Simulation summary

HSE gives orthorhombic KHg(OCN)3 [Pnma] a magnetic moment of 0.00 μB per atom. HSE gives Ba6ZrO8 [Fm-3m] a magnetic moment of 0.00 μB per atom.